Calculated properties

At the DFT (PBEsol) level, a (110)-oriented Heusler Ag2LiSn surface (6.9 Å thick film) shows a γ_surf of 0.82 J m⁻².
At the MACE-MPA-0+D3(BJ) (machine-learned potential) level, orthorhombic HfMgO5Ti in Amm2, no. 38 shows a Debye characteristic temperature from elastic data of 498.7 K.